Q: What does r2SCAN molecular dynamics give for a recoiling Ga atom in cubic gallium antimonide (space group F-43m, No. 216) (bonded to 4 Sb, 144-atom cell at 0 K, kicked about 3° off [-1-1-1], 68° from pointing at a bonded neighbour, on a line that passes 2.3 Å from the Sb atom 4.5 Å ahead, one trajectory after a recoil of 6.31 eV)?
A: The distance of the primary knock-on atom (PKA) from its initial position at 58.81 fs is 2.11 angstrom, the distance of the primary knock-on atom (PKA) from its initial position at 88.66 fs is 2.88 angstrom, the distance of the primary knock-on atom (PKA) from its initial position at 132.8 fs is 3.61 angstrom, the distance of the primary knock-on atom (PKA) from its initial position at 192.8 fs is 4.03 angstrom, the distance of the primary knock-on atom (PKA) from its initial position at 290.3 fs is 4.29 angstrom and the distance of the primary knock-on atom (PKA) from its initial position at 440.3 fs is 5.06 angstrom.